First-principles data

pristine rhodium (111) substrate, surface Rh atom (bonded to 9 Rh, and to O of the adsorbate; 0.1 Å above the adsorbate-free surface's top heavy atom; one of 2 alike) beside intact adsorbed acetylacetone (enol), coverage 1.01 per nm² by r2SCAN ΔSCF on r2SCAN+rVV10 geometries (remark: its lab check passed, but had no case like this) -> core-level Rh 3d5/2 binding energy (from the Fermi level, calibrated to one measured line) 306.87 eV, core-level Rh 3d5/2 binding-energy shift (relative to the substrate's own line) -0.35 eV, initial-state part of the Rh 3d5/2 shift (relative to the substrate's own line) -0.39 eV, final-state (screening) part of the Rh 3d5/2 shift (relative to the substrate's own line) 0.04 eV